First-principles data

With HISS, we obtain for one H trapped in an O vacancy in amorphous InGaZnO4 (remark: a learned potential made the glass; not checked against measurements; leaves out sites that trap nothing; some of its traps are shallow in r2SCAN, and may ionise in a larger cell) a standard deviation over sites of the transition level (+1/-1) of 0.26 eV and a standard deviation over sites of the transition level (+1/-1, after any downhill hop at each charge) of 0.27 eV. Calculations on nitrogen substituting for oxygen in amorphous indium gallium zinc oxide (In:Ga:Zn = 2:1:3) with HISS (remark: a learned potential made the glass; not checked against measurements, and a related check on crystals missed) yield a standard deviation over sites of the transition level (+1/-1) of 0.36 eV and a standard deviation over sites of the transition level above valence band (+1/-1) of 0.33 eV. Calculations on interstitial hydrogen in amorphous indium gallium zinc oxide (In:Ga:Zn = 2:3:1) with DD-PBE0 (remark: a learned potential made the glass; not checked against measurements) yield a standard deviation over sites of the transition level (+1/-1, counting only the hydride at -1) of 0.24 eV. With HISS, we obtain for interstitial hydrogen in amorphous indium gallium zinc oxide (In:Ga:Zn = 1:3:2) (remark: a learned potential made the glass; not checked against measurements) a standard deviation over sites of the transition level (+1/-1, counting only the hydride at -1) of 0.14 eV. With r2SCAN, we obtain for an O vacancy holding two H in amorphous In-Ga oxide (In:Ga = 1:5) (remark: a learned potential made the glass; not checked against measurements; the RPA puts such levels lower in energy) a standard deviation over sites of the transition level (+2/0) of 0.26 eV and a standard deviation over sites of the transition level (+2/0, after any downhill hop at each charge) of 0.28 eV. With r2SCAN, we obtain for an O vacancy binding two H atoms in amorphous In-Ga-Zn-O (In:Ga:Zn = 2:1:1) (remark: a learned potential made the glass; not checked against measurements; the RPA puts such levels lower in energy) a standard deviation over sites of the transition level (+2/0) of 0.20 eV and a standard deviation over sites of the transition level (+2/0, after any downhill hop at each charge) of 0.25 eV. Calculations on a-Ga2O3 with interstitial O with DD-PBE0 (remark: a learned potential made the glass; not checked against measurements, and a related check on crystals missed) yield a standard deviation over sites of the transition level (0/-2) of 0.21 eV and a standard deviation over sites of the transition level above valence band (0/-2) of 0.26 eV. Calculations on fluorine incorporated in place of oxygen in an amorphous In-Zn-O network (In-to-Zn ratio of 1 to 1) with HISS (remark: a learned potential made the glass; not checked against measurements; some sites trap no further electrons; some of its traps are shallow in r2SCAN, and may ionise in a larger cell) yield a standard deviation over sites of the transition level (+1/-1) of 0.58 eV. Calculations on interstitial hydrogen in amorphous indium gallium zinc oxide (In:Ga:Zn = 1:4:1) with r2SCAN (remark: a learned potential made the glass; not checked against measurements; the RPA puts such levels lower in energy) yield a standard deviation over sites of the transition level (+1/-1, counting only the hydride at -1) of 0.24 eV. Calculations on interstitial hydrogen in amorphous indium gallium zinc oxide (In:Ga:Zn = 1:1:2) with r2SCAN (remark: a learned potential made the glass; not checked against measurements; the RPA puts such levels lower in energy; some of its traps are shallow in r2SCAN, and may ionise in a larger cell) yield a standard deviation over sites of the transition level (+1/-1) of 0.21 eV and a standard deviation over sites of the transition level (+1/-1, after any downhill hop at each charge) of 0.21 eV. Calculations on nitrogen incorporated in place of oxygen in an amorphous In-Zn-O network (In-to-Zn ratio of 5 to 1) with HSE06 (remark: a learned potential made the glass; not checked against measurements, and a related check on crystals missed) yield a standard deviation over sites of the transition level (+1/-1) of 0.30 eV and a standard deviation over sites of the transition level above valence band (+1/-1) of 0.37 eV. With r2SCAN, we obtain for interstitial hydrogen in amorphous indium gallium zinc oxide (In:Ga:Zn = 4:1:1) (remark: a learned potential made the glass; not checked against measurements; the RPA puts such levels lower in energy; some of its traps are shallow in r2SCAN, and may ionise in a larger cell) a standard deviation over sites of the transition level (+1/-1) of 0.19 eV and a standard deviation over sites of the transition level (+1/-1, after any downhill hop at each charge) of 0.19 eV. With HSE06 (relaxed in HSE06), we obtain for interstitial hydrogen in amorphous indium gallium zinc oxide (In:Ga:Zn = 3:1:2) (remark: a learned potential made the glass; not checked against measurements; the RPA puts such levels lower in energy; some of its traps are shallow in r2SCAN, and may ionise in a larger cell) a standard deviation over sites of the transition level (+1/-1) of 0.26 eV. Calculations on V_O in a-In-Ga-O (In:Ga = 1:1) with HISS (remark: a learned potential made the glass; not checked against measurements; some of its traps are shallow in r2SCAN, and may ionise in a larger cell) yield a standard deviation over sites of the transition level (+2/0) of 0.47 eV, a standard deviation over sites of the transition level (+2/0, after any downhill hop at each charge) of 0.45 eV and a standard deviation over sites of the transition level (+2/0, with both charges kept at one site) of 0.39 eV. With DD-PBE0, we obtain for interstitial oxygen in amorphous indium gallium zinc oxide (In:Ga:Zn = 1:2:1) (remark: a learned potential made the glass; not checked against measurements, and a related check on crystals missed) a standard deviation over sites of the transition level (0/-2) of 0.22 eV and a standard deviation over sites of the transition level above valence band (0/-2) of 0.27 eV. Calculations on H interstitial in amorphous Ga-Zn-O (Ga:Zn = 1:2) with r2SCAN (remark: a learned potential made the glass; not checked against measurements; the RPA puts such levels lower in energy; some of its traps are shallow in r2SCAN, and may ionise in a larger cell) yield a standard deviation over sites of the transition level (+1/-1) of 0.16 eV and a standard deviation over sites of the transition level (+1/-1, after any downhill hop at each charge) of 0.17 eV. Calculations on two H at a single O vacancy site in amorphous Ga Zn oxide with Ga and Zn in the atomic ratio 2:1 with HISS (remark: a learned potential made the glass; not checked against measurements) yield a standard deviation over sites of the transition level (+2/0) of 0.30 eV and a standard deviation over sites of the transition level (+2/0, after any downhill hop at each charge) of 0.40 eV. With HSE06 (relaxed in HSE06), we obtain for V_O in a-Ga-Zn-O (Ga:Zn = 5:1) (remark: a learned potential made the glass; not checked against measurements; the RPA puts such levels lower in energy) a standard deviation over sites of the transition level (+2/0) of 0.30 eV, a standard deviation over sites of the transition level (+2/0, after any downhill hop at each charge) of 0.31 eV and a standard deviation over sites of the transition level (+2/0, with both charges kept at one site) of 0.29 eV. Calculations on N on O's site in amorphous Ga-Zn oxide (Ga:Zn = 1:5) with r2SCAN (remark: a learned potential made the glass; not checked against measurements, and a related check on crystals missed) yield a standard deviation over sites of the transition level (+1/-1) of 0.33 eV and a standard deviation over sites of the transition level above valence band (+1/-1) of 0.35 eV. With HSE06, we obtain for interstitial hydrogen in amorphous indium gallium zinc oxide (In:Ga:Zn = 2:1:2) (remark: a learned potential made the glass; not checked against measurements; the RPA puts such levels lower in energy) a standard deviation over sites of the transition level (+1/-1, counting only the hydride at -1) of 0.18 eV. Calculations on interstitial H in amorphous In-Ga-Zn oxide (In:Ga:Zn = 1:3:6) with DD-PBE0 (remark: a learned potential made the glass; not checked against measurements) yield a standard deviation over sites of the transition level (+1/-1, counting only the hydride at -1) of 0.20 eV. Calculations on H interstitial in amorphous In-Zn-O (In:Zn = 1:5) with HISS (remark: a learned potential made the glass; not checked against measurements) yield a standard deviation over sites of the transition level (+1/-1, counting only the hydride at -1) of 0.25 eV. With HSE06, we obtain for an O vacancy binding two H atoms in amorphous In-Ga-Zn-O (In:Ga:Zn = 4:2:3) (remark: a learned potential made the glass; not checked against measurements; the RPA puts such levels lower in energy) a standard deviation over sites of the transition level (+2/0) of 0.16 eV and a standard deviation over sites of the transition level (+2/0, after any downhill hop at each charge) of 0.23 eV. Calculations on the N_O defect in amorphous In2O3 with HISS (remark: a learned potential made the glass; not checked against measurements, and a related check on crystals missed; a single hole may be bound too weakly) yield a standard deviation over sites of the transition level (+1/0) of 0.42 eV, a standard deviation over sites of the transition level (0/-1) of 0.50 eV, a standard deviation over sites of the transition level above valence band (+1/0) of 0.43 eV and a standard deviation over sites of the transition level above valence band (0/-1) of 0.50 eV. With r2SCAN, we obtain for nitrogen incorporated in place of oxygen in an amorphous In-Zn-O network (In-to-Zn ratio of 1 to 2) (remark: a learned potential made the glass; not checked against measurements, and a related check on crystals missed) a standard deviation over sites of the transition level (+1/-1) of 0.19 eV and a standard deviation over sites of the transition level above valence band (+1/-1) of 0.23 eV. Calculations on N on O's site in amorphous In-Ga-Zn oxide (In:Ga:Zn = 3:2:1) with DD-PBE0 (remark: a learned potential made the glass; not checked against measurements, and a related check on crystals missed; a single hole may be bound too weakly) yield a standard deviation over sites of the transition level (+1/0) of 0.36 eV, a standard deviation over sites of the transition level (0/-1) of 0.32 eV, a standard deviation over sites of the transition level above valence band (+1/0) of 0.35 eV and a standard deviation over sites of the transition level above valence band (0/-1) of 0.34 eV. With HSE06, we obtain for a single H trapped at an O vacancy in amorphous In–Zn–O with an In:Zn cation ratio of 1:3 (remark: a learned potential made the glass; not checked against measurements; the RPA puts such levels lower in energy; some of its traps are shallow in r2SCAN, and may ionise in a larger cell) a standard deviation over sites of the transition level (+1/-1) of 0.26 eV and a standard deviation over sites of the transition level (+1/-1, after any downhill hop at each charge) of 0.26 eV. Calculations on nitrogen incorporated in place of oxygen in an amorphous In-Ga-O network (In-to-Ga ratio of 1 to 2) with r2SCAN (remark: a learned potential made the glass; not checked against measurements, and a related check on crystals missed; a single hole may be bound too weakly) yield a standard deviation over sites of the transition level (+1/0) of 0.42 eV, a standard deviation over sites of the transition level (0/-1) of 0.55 eV, a standard deviation over sites of the transition level above valence band (+1/0) of 0.45 eV and a standard deviation over sites of the transition level above valence band (0/-1) of 0.53 eV. With HSE06 (relaxed in HSE06), we obtain for chlorine incorporated in place of oxygen in an amorphous In-Ga-O network (In-to-Ga ratio of 2 to 1) (remark: a learned potential made the glass; not checked against measurements; some sites trap no further electrons; some of its traps are shallow in r2SCAN, and may ionise in a larger cell) a standard deviation over sites of the transition level (+1/-1) of 0.30 eV. Calculations on an O vacancy holding two H in amorphous In-Ga oxide (In:Ga = 3:1) with HISS (remark: a learned potential made the glass; not checked against measurements) yield a standard deviation over sites of the transition level (+2/0) of 0.18 eV and a standard deviation over sites of the transition level (+2/0, after any downhill hop at each charge) of 0.17 eV. Calculations on interstitial hydrogen in amorphous indium gallium zinc oxide (In:Ga:Zn = 2:2:1) with HISS (remark: a learned potential made the glass; not checked against measurements; some of its traps are shallow in r2SCAN, and may ionise in a larger cell) yield a standard deviation over sites of the transition level (+1/-1) of 0.25 eV and a standard deviation over sites of the transition level (+1/-1, after any downhill hop at each charge) of 0.25 eV. Calculations on one H substituting for O in amorphous In-Ga-Zn oxide (In:Ga:Zn = 1:1:4) with r2SCAN (remark: a learned potential made the glass; not checked against measurements; the RPA puts such levels lower in energy; some of its traps are shallow in r2SCAN, and may ionise in a larger cell) yield a standard deviation over sites of the transition level (+1/-1) of 0.21 eV and a standard deviation over sites of the transition level (+1/-1, after any downhill hop at each charge) of 0.19 eV.